Simulation summary

SiTe2 (silicon ditelluride) [I-42d, no. 122] | r²SCAN+rVV10, averaged at 300 K | ⟨mh*⟩: 0.53 m₀
ordered CaMn2As1.5P0.5 [P4mm, no. 99] | r²SCAN+rVV10 | average volume per atom: 20 Å^3/atom